Computed values

tetragonal Al<sub>2</sub>Pt<sub>5</sub>La (I4/mmm, #139) / hybrid DFT (HSE06) / lowest optical phonon at the zone centre (negative if imaginary): 66.12 cm⁻¹